Task: estimate the r2SCAN meta-GGA result for BaLa2ZnO5 [I4/mcm, No. 140].
Answer: E_f -3.07 eV atom⁻¹

Q: What does r2SCAN+U give for rutile FeF2 [P42/mnm, No. 136]?
A: The E_f is -2.54 eV atom⁻¹.
In experiments on it, the formation enthalpy is -703 kJ/mol (298 K).

Q: What does r2SCAN meta-GGA give for SrCo3O4 [I-42m]?
A: The misfit strain for the best symmetry-preserving match to Ni(001) is 7.4 %, the minimum coincidence cell area A_min on Ni(001) (misfit ≤ 2%) is 54 Å², the ε_misfit for the best simple lattice match to Ni(001) without symmetry breaking is 7.4 % and the strain ε at the optimal simple lattice match with Ni(001) is 7.4 %.

Q: What does r2SCAN+U give for CrMoO3 [R-3, No. 148]?
A: The misfit strain for the best symmetry-preserving match to Ni(111) is 3.4 %, the minimum coincidence cell area A_min on Ni(111) (misfit ≤ 2%) is 68 Å², the ε_misfit for the best simple lattice match to Ni(111) without symmetry breaking is 3.4 % and the strain ε at the optimal simple lattice match with Ni(111) is 3.4 %.